Calculated properties

We ran PBEsol on HSE06 geometries on B on C's site next to Si on C's site in 4H-SiC in P63mc (4H polytype, charge 0, spin 1/2, on the quasi-cubic site of C and the quasi-cubic site of C, about C1 symmetry, nucleus: C with 4 Si at 1.88 to 1.89 Å, 3.11 Å from the atom with the most spin) and found that its isotropic HFCC for ¹³C is 17.2 MHz, its ¹³C anisotropic hyperfine parameter b (A∥ = a + 2b) is 5.04 MHz and its net spin within the atom's Voronoi cell is 0.050 electrons.